First-principles data

r2SCAN+rVV10 predicts that tetragonal Ga₂SbS₄ (space group I4/m) has an atomic volume of 23.4 Å^3/atom.